Calculated properties

## hexagonal Hf$_3$O(11-20) surface (space group P6$_3$22, No. 182), 11.0 Å slab
HSE06 results
electronic density of states near the Fermi level (within about 0.2 eV): 0.480 states/eV per atom

## tetragonal MgO$_4$S (space group I-4, No. 82)
r2SCAN results
calculated min. direct gap: 6.407 eV

## rhombohedral AlCo$_2$Fe$_2$ (space group R-3m, No. 166)
TM results
calculated E$_g$: 0.00 eV

## monoclinic ClIZr (space group C2/m, No. 12)
rVV10 results
B$_0$: 33 GPa